Computed values

At the PBEsol level, Sn2Ge2RuP4 (P1) shows a calculated band-gap energy of 0.52 eV. According to HISS, LaCo3Pd2 (#65) (-3% [010] uniaxial strain, lateral dimensions fixed) has a calculated band-gap energy of 0.00 eV. According to GW (G0W0@PBEsol), KAgAlGaS4 (I-4) has a calculated band-gap energy of 2.54 eV. At the HSEsol level, Ti4ZnAlN2 (#187) shows a calculated band-gap energy of 0.00 eV. At the r2SCAN+SOC level, Ti4CN (#119) shows a calculated band-gap energy of 0.00 eV. According to HSE06, Al6P5As (#115) (-1.6% uniaxial deformation along [001]) has a calculated band-gap energy of 2.10 eV. According to PBEsol0, Y4InAl2N7 (#160) has a calculated band-gap energy of 2.48 eV. According to PBEsol, HfNi2Ge (P63/mmc) has a calculated band-gap energy of 0.00 eV. At the GW (G0W0@HSE06) level, NaNbF6 (sodium hexafluoroniobate) (#225) (at the lattice parameters of InNbF6) shows a calculated band-gap energy of 11.43 eV. According to optB86b-vdW, InGeS3 (C2/m) (-3% biaxial strain in the (001) plane, other dimensions held) has a calculated band-gap energy of 0.92 eV. At the HSE06 level, AgAu5Ga2 (#139) (remark: doubtful: it relaxed to a cell whose proportions differ from the given one's by over 8%) shows a calculated band-gap energy of 0.00 eV. At the HISS level, ScAl4Sb5 (#82) shows a calculated band-gap energy of 2.09 eV. At the HSE06 level, RaAuSeF (P4/nmm) (-0.5% biaxial strain in the (110) plane) shows a calculated band-gap energy of 1.07 eV. According to PBEsol, TiNbGe (I4/mmm) (on the lattice of TiVGe) has a calculated band-gap energy of 0.00 eV. At the r2SCAN level, Ba2SH2 (#164) (at a pressure of 6 GPa) shows a calculated band-gap energy of 2.41 eV. According to HSE06, GeGa2O4 (#40) (biaxially strained by -1% in the (010) plane) has a calculated band-gap energy of 4.70 eV. According to M08-HX, TeS2 (tellurium disulfide) (#5) has a calculated band-gap energy of 4.34 eV. According to HISS, Co2Al2Si (P-3m1) (+2% uniaxial strain along [0001], other dimensions held) has a calculated band-gap energy of 0.00 eV. At the HSEsol level, AgPbBr2Cl (#6) shows a calculated band-gap energy of 3.70 eV. According to LDA, Hg4STe3 (#160) (at the lattice parameters of Cd4STe3) has a calculated band-gap energy of 0.00 eV. At the HISS level, W3MoS4O4 (#6) (-3% uniaxial deformation along [100]) shows a calculated band-gap energy of 1.59 eV. According to vdW-DF-cx, TaNbAu8 (#65) has a calculated band-gap energy of 0.00 eV. At the HSE06 level, Sc2GaAlN4 (#123) shows a calculated band-gap energy of 1.53 eV. At the HSE06 level, Ta2WTi2C5 (#156) (at the lattice parameters of Ta2WMo2C5) shows a calculated band-gap energy of 0.00 eV.